Ba-doped, O-deficient tetragonal HfO2 (P42/nmc) with Ba on 3.12% of cation sites and compensating vacancies on 1.56% of O sites, on a (001) polar-phase template at 0% epitaxial strain, in its own energetically favored orientation, one Hf31BaO63 quasirandom configuration by r2SCAN+rVV10 (remark: the tetragonal cell is distorted, and is tetragonal only on average) -> average effective coordination number of Ba 8.3, average bond distance of Ba to its bonded neighbors 2.639 Å, average effective coordination number of Hf 6.6, average bond distance of Hf to its bonded neighbors 2.133 Å, average effective coordination number of O 3.3, average bond distance of O to its bonded neighbors 2.138 Å
barium-doped ZrO2 in the polar Pca2_1 phase, Ba on 3.12% of cation sites with compensating V_O on 1.56% of O sites, on a (001) polar-phase template at +2% epitaxial strain, in its own energetically favored orientation, one Zr31BaO63 quasirandom configuration by r2SCAN+rVV10 -> average effective coordination number of Ba 6.8, average bond distance of Ba to its bonded neighbors 2.612 Å, average effective coordination number of Zr 6.5, average bond distance of Zr to its bonded neighbors 2.149 Å, average effective coordination number of O 3.3, average bond distance of O to its bonded neighbors 2.149 Å